DFT results

| Crystal | Space group | Theory | Result |
|---|---|---|---|
| monoclinic AgAuZn4 | C2/m, No. 12 | r2SCAN | reflectivity at 450 nm 68 %; reflectivity at 550 nm 68 %; reflectivity at 633 nm 72 %; reflectivity at 650 nm 73 % |
| TaNb3Se2 | C2/m | r2SCAN | K0 132 GPa |
| monoclinic Ag2O8Pd3 | C2/m, No. 12 | r2SCAN | spontaneous magnetization 0.014 T; spin polarization of the density of states at the Fermi level -11 % |
| monoclinic CrH2P3O10·2H2O | P2/c, No. 13 | r2SCAN+U+rVV10 | mass density 2.54 g cm⁻³ |
| monoclinic Ca2InLaTe4 | P2/m, No. 10 | r2SCAN+rVV10 | real permittivity ε′ at 633 nm 11; imaginary part of the dielectric function at 633 nm 3.0 |
| hexagonal CuPtTa | P-6m2, No. 187 | r2SCAN | worst-axis ρ0λ 10.5 ×10⁻¹⁶ Ω m² |
| CuMnSnTe3 | P21/m | r2SCAN+rVV10 | spontaneous magnetization 0.31 T; spin polarization of the density of states at the Fermi level 56 % |
| trigonal CaMgO8S2 | P-3m1, No. 164 | r2SCAN | volume per atom 12.3 Å^3/atom |
| tetragonal Cu2Ge2Ho | I4/mmm, No. 139 | r2SCAN | ΔEf -0.54 eV/atom |
| CuIn3P2Te2 | P-4m2 | HSE06 | calculated energy gap 0.81 eV |
| tetragonal CoMnV6 | P4/mmm, No. 123 | r2SCAN | shear modulus 75.2 GPa; elastic modulus (E) 195 GPa; Poisson's ratio 0.30; mass density 6.97 g cm⁻³; inverse volume compressibility 161 GPa; elastic anisotropy (universal index) 0.72 |
| cubic Co2GeMn | Fm-3m, No. 225 | r2SCAN | per-atom electron population of the occupied Co(3d) states 8.0; cobalt 3d band centre (filled states only, Fermi level at zero) -1.98 eV; per-atom electron population of the occupied Mn(3d) states 5.8; manganese 3d band centre (filled states only, Fermi level at zero) -2.41 eV; per-atom electron population of the occupied Ge(4s) states 1.4; germanium 4s band centre (filled states only, Fermi level at zero) -10.07 eV |
| monoclinic Cu9LaZn3 | C2/m, No. 12 | r2SCAN | ħω_p 4.68 eV; √⟨v_F²⟩ 5.12 ×10⁵ m/s; ρ0 × λ 12.6 ×10⁻¹⁶ Ω m²; smallest intraband plasma frequency 3.94 eV; largest intraband plasma frequency 5.22 eV; resistivity × MFP along the best axis 10.4 ×10⁻¹⁶ Ω m² |
| monoclinic Ba4Ga2Zn3 | C2/m, No. 12 | r2SCAN | bulk modulus divided by modulus of rigidity 1.95; longitudinal wave velocity 2.83 km/s; shear wave velocity 1.56 km/s; mean acoustic wave velocity 1.74 km/s; Debye temperature 164 K; κph,min 0.33 W/(m K) |
| monoclinic Al9Co3La2 | C2/c, No. 15 | r2SCAN | ΔEf -0.44 eV/atom |
| CeHg3 | P63/mmc | r2SCAN | magnetic moment per atom 0.00 μ_B/atom |
| monoclinic BeK2O10Si4 | P21/c, No. 14 | r2SCAN | electron band mass 0.53 m_e |
| orthorhombic KNa2P | Pmmn, No. 59 | HSE06 | calculated energy gap 0.93 eV |
| Ba2Pd6SiAs | R-3m | r2SCAN | shear modulus 24.9 GPa; elastic modulus (E) 68.5 GPa; Poisson's ratio 0.38; mass density 7.91 g cm⁻³; inverse volume compressibility 93.9 GPa; elastic anisotropy (universal index) 1.3 |
| orthorhombic AlAu3Zr2 | Fmmm, No. 69 | r2SCAN | per-atom electron population of the occupied Zr(4d) states 3.2; zirconium 4d band centre (filled states only, Fermi level at zero) -2.35 eV; per-atom electron population of the occupied Au(5d) states 9.5; gold 5d band centre (filled states only, Fermi level at zero) -5.34 eV; per-atom electron population of the occupied Al(3p) states 2.6; aluminum 3p band centre (filled states only, Fermi level at zero) -3.40 eV |
| rhombohedral Br6EuSn2 | R-3m, No. 166 | r2SCAN+U | mean Eu spin moment together with the spin it induces in its surroundings 6.97 μ_B |
| cubic Pt2ScSn | Fm-3m, No. 225 | r2SCAN | bare intraband plasma frequency ħω_p 5.91 eV; lowest plasmon excitation energy 13.33 eV; plasmonic figure of merit −ε′/ε″ at 633 nm 1.2; αs (opaque sample) 36 %; visible light transmittance of a 10 nm film 53 %; average interband dielectric loss factor ε″ over the 800–2500 nm band 38 |
| trigonal LaO6Rh2 | P-31m, No. 162 | r2SCAN shifted to the HSE06 gap | refractive index n (λ → ∞) 4.46; electronic dielectric constant 19.9; index of refraction at 589 nm 2.06; long-wavelength birefringence 1.709; birefringence value (Δn) at λ = 589 nm 0.555; optical absorption edge at 1 μm⁻¹ (direct transitions only) 0.60 eV |
| monoclinic Cl4OOs | P21/c, No. 14 | r2SCAN+rVV10 | calculated minimum vertical gap between the valence and conduction bands 1.20 eV; calculated fundamental gap including spin–orbit effects 1.11 eV |
| tetragonal AgH2K | I-42d, No. 122 | HSE06 | calculated energy gap 3.19 eV |
| dilithium 4,4'-biphenyldicarboxylate (C14H8Li2O4) | - | r2SCAN+rVV10 | elastic constant C46 -1.3 GPa |
| Nb3Ga2C | P4132 | r2SCAN | bare intraband plasma frequency ħω_p 2.03 eV; lowest plasmon excitation energy 19.30 eV; αs (opaque sample) 44 %; visible light transmittance of a 10 nm film 19 %; average interband dielectric loss factor ε″ over the 800–2500 nm band 37 |
| monoclinic KY(CO3)2 (potassium yttrium carbonate) | C2/c, No. 15 | r2SCAN | elastic constant C46 4.8 GPa |
| monoclinic Ga5Mg | Cm, No. 8 | r2SCAN | average net Bader charge per Mg atom 1.53 e; average net Bader charge per Ga atom -0.31 e |
| tetragonal Ge2Mn6N | P-4m2, No. 115 | r2SCAN | per-atom electron population of the occupied Mn(3d) states 5.6; manganese 3d band centre (filled states only, Fermi level at zero) -3.21 eV; per-atom electron population of the occupied Ge(4s) states 1.6; germanium 4s band centre (filled states only, Fermi level at zero) -9.21 eV; per-atom electron population of the occupied Ge(4p) states 3.5; germanium 4p band centre (filled states only, Fermi level at zero) -3.60 eV |
| triclinic C16H20O2S | P-1, No. 2 | r2SCAN+rVV10 | electron band mass 5.60 m_e |
| α-tin monosulfide | - | r2SCAN+rVV10 | per-atom electron population of the occupied Sn(5s) states 1.8; tin 5s band centre (filled states only, valence band top at zero) -5.75 eV; per-atom electron population of the occupied Sn(5p) states 1.8; per-atom electron population of the occupied S(3p) states 4.6; sulfur 3p band centre (filled states only, valence band top at zero) -3.26 eV |